Simulation summary

[DFT (PBEsol)] Lu2S3O [Cm]: hole mass (harmonic mean over directions) = 0.907 m_e, shear modulus (Hill average) = 33.14 GPa, Young's modulus (Hill average) = 87.50 GPa, energy of mixing from LuO2 and LuS2 in the C2/m structure = 112.1 meV/atom, Poisson's ratio (Hill average) = 0.320, longitudinal speed of sound in a polycrystal = 4.337 km/s
[rMS-RPBEl] VZn2Ga [P4/mmm], neutral Zn-on-Ga antisite, 32-atom cell: density of states within about 0.4 eV of the Fermi level = 0.336 states/eV per atom
[HSE06 hybrid DFT] tetragonal U3Si, (101) face, 4.8 Å film (remark: doubtful: it includes the strain energy of another functional's geometry): surface energy = 1.67 J/m2
[GAM] ordered Cd0.5Zn0.5O [Cmmm], neutral F interstitial defect, 32-atom cell, from the pure elements (remark: doubtful: it includes the strain energy of another functional's geometry): formation energy = -1.21 eV